First-principles data

formula  symmetry  theory  remark  result
AsBa₃Pd  P2₁/c, #14  r2SCAN+rVV10  -  Pd–Pd nearest-neighbor distance 2.98 Å; minimum Ba–Pd interatomic distance 3.13 Å; minimum Ba–As interatomic distance 3.26 Å
Au₆GaZn₁₂  R3̄, #148  r2SCAN meta-GGA  -  bulk resistivity times mean free path along the axis where the product is largest 20.0 ×10⁻¹⁶ Ω m²
InK₆Sn₂  R3̄m, #166  r2SCAN meta-GGA  -  plasma energy 2.09 eV; r.m.s. Fermi speed 4.68 ×10⁵ m/s; resistivity–mean free path product (ρλ) 56.2 ×10⁻¹⁶ Ω m²; ħω_p,min 1.07 eV; ωp,max 3.29 eV; resistivity scaling figure of merit ρλ for the best axis 25.1 ×10⁻¹⁶ Ω m²
F₆FrTa  R3̄, #148  r2SCAN + SOC  -  spin-orbit-induced spin splitting in the valence band 0.00 meV; α (VB spin splitting) 0.00 eV Å; conduction-band split-off energy 0.48 eV; conduction band spin-splitting energy 0.00 meV; SOC-induced spin-splitting parameter α (conduction band) 0.00 eV Å
LiCeSn2  Cmcm  r2SCAN meta-GGA  -  plasma energy 2.51 eV; r.m.s. Fermi speed 4.00 ×10⁵ m/s; resistivity–mean free path product (ρλ) 35.4 ×10⁻¹⁶ Ω m²; ħω_p,min 1.09 eV; ωp,max 2.98 eV; resistivity scaling figure of merit ρλ for the best axis 25.4 ×10⁻¹⁶ Ω m²
Rb2MnV2O7  P42/mnm  r2SCAN+U  -  theoretical band gap Eg 2.7 eV
IrNPtSr₂  P4/mmm, #123  HSE06 hybrid DFT  -  theoretical band gap Eg 0.0 eV
La3Ag2  I4/mmm  r2SCAN meta-GGA  -  bulk modulus K 39 GPa
Ag₅Al₂Ga  Pbam, #55  r2SCAN meta-GGA  -  modulus of the aluminum nuclear quadrupole coupling e²Qq/h 1.32 MHz; frequency of the uppermost Al NQR line 0.352 MHz
Au₂PtZn₆  Fmmm, #69  r2SCAN meta-GGA  -  mean Bader effective charge QB of Pt -0.97 e; mean Bader effective charge QB of Au -0.78 e; mean Bader effective charge QB of Zn 0.42 e
CsYIn2Br6  R3  r2SCAN+rVV10  -  hole effective mass mh* in the (001) plane 1.6 mₑ; hole effective mass along the c axis 5.2 mₑ
Ba₂F₆ORu  Cc, #9  r2SCAN meta-GGA  -  electric field gradient Vzz at Ru -3.05 ×10²¹ V/m²; (Vxx − Vyy)/Vzz at the Ru site 0.71; modulus of the ruthenium nuclear quadrupole coupling e²Qq/h 34.0 MHz; frequency of the uppermost Ru NQR line 9.42 MHz; electric field gradient Vzz at O -4.19 ×10²¹ V/m²; (Vxx − Vyy)/Vzz at the O site 0.13
Au₃InTe₄Ti  P4̄3m, #215  r2SCAN+rVV10  elastically unstable  elastic stiffness C11 55.2 GPa; elastic stiffness C12 36.9 GPa; elastic stiffness C44 -6.3 GPa
BiO₂Rb  C2/c, #15  r2SCAN meta-GGA  -  pressure derivative of the band gap -80.7 meV/GPa; theoretical bandgap volume deformation potential αV 1.84 eV; theoretical slope of the minimum direct gap vs. ln(V/V0) 1.84 eV; bulk modulus B 22.8 GPa
GaPdPtTi  I4̄m2, #119  r2SCAN meta-GGA  -  average interband ε₂ between 800 and 2500 nm 42
Bi₅Mg₇  C2/m, #12  r2SCAN+rVV10  -  interband contribution to ε2 at 0.5 eV 3.6; interband contribution to ε2 at 0.75 eV 3.0; interband contribution to ε2 at 1 eV 2.6; interband contribution to ε2 at 1.25 eV 3.3; interband contribution to ε2 at 1.5 eV 5.1; interband contribution to ε2 at 2 eV 8.7
P₂Pd₂Pt₅  P1̄, #2  r2SCAN meta-GGA  -  density of states at the Fermi energy including spin-orbit interaction 0.50 per eV per atom
F₆MgMoNa  P3̄1c, #163  r2SCAN+U shifted to the HSE06 gap  -  zero-frequency electronic refractive index 1.48; electronic part of the relative permittivity (εel) 2.20; refractive index at 589 nm 1.49; long-wavelength Δn 0.033; 589 nm birefringence 0.035; reciprocal dispersive power 67
Ca₃N₆Th₂Zr  C2/m, #12  r2SCAN shifted to the HSE06 gap  -  zero-frequency electronic refractive index 2.61; electronic part of the relative permittivity (εel) 6.79; refractive index at 589 nm 3.02; long-wavelength Δn 0.193; 589 nm birefringence 0.493; photon energy hν at the 1 per micron onset of direct absorption 2.12 eV
PdRhSnTi  I4̄m2, #119  r2SCAN meta-GGA  -  elastic shear modulus 54.4 GPa; E-modulus 148 GPa; Poisson's ratio ν 0.36; crystal density 9.77 g/cm³; bulk modulus B 177 GPa; universal anisotropy index A^U 0.49
CdF₁₂Fr₄Ni₃  R3̄m, #166  r2SCAN+U  -  formation enthalpy -2.6 eV/atom
TlAc2AgS4  Cmcm  r2SCAN+rVV10  -  mean Bader effective charge QB of Tl 0.67 e; mean Bader effective charge QB of Ag 0.27 e; mean Bader effective charge QB of Ac 2.05 e; mean Bader effective charge QB of S -1.26 e
Ti5MoIr6  Immm  r2SCAN meta-GGA  -  colour parameter L* 81; a* value 0.00; CIELAB b* 1; C* 1
C₂₀H₁₇N₃  P2₁, #4  r2SCAN+rVV10  -  E(VB) − E(VB−1) 0.24 eV
CuIrTiZn  I4̄m2, #119  r2SCAN meta-GGA  -  mean Bader effective charge QB of Ti 1.48 e; mean Bader effective charge QB of Ir -1.47 e; mean Bader effective charge QB of Cu -0.18 e; mean Bader effective charge QB of Zn 0.17 e
KTi3S6  R-3  r2SCAN meta-GGA  -  minimum Ti–S interatomic distance 2.43 Å; minimum K–S interatomic distance 3.23 Å
IrPdTi₄  P4/mmm, #123  r2SCAN meta-GGA  -  density of states at the Fermi energy including spin-orbit interaction 0.52 per eV per atom
Ba₂K₃O₆U  C2/m, #12  r2SCAN+U  -  bulk modulus K 56 GPa
Ag₂F₈GeK  P1̄, #2  r2SCAN meta-GGA  -  minimum Ge–F interatomic distance 1.79 Å; minimum Ag–F interatomic distance 2.17 Å; minimum K–F interatomic distance 2.64 Å
Ca₅Ge₆Pd₆  Im3̄m, #229  r2SCAN meta-GGA  -  plasma energy 3.93 eV; r.m.s. Fermi speed 6.33 ×10⁵ m/s; resistivity–mean free path product (ρλ) 21.4 ×10⁻¹⁶ Ω m²
IrMgPdSn  F4̄3m, #216  r2SCAN meta-GGA  -  formation enthalpy -0.5 eV/atom
Al₁₆Ca₅Cr₂O₄₈Si₂Y₇  P1, #1  r2SCAN+U shifted to the HSE06 gap  -  theoretical absorption onset relative to the band gap 0.02 eV; photon energy hν at the 10 per micron onset of direct absorption 1.67 eV; direct contribution to the absorption coefficient at 589 nm 1.7 per μm; ideal solar cell efficiency for a 0.5 μm thick absorber with direct absorption only 25.1 %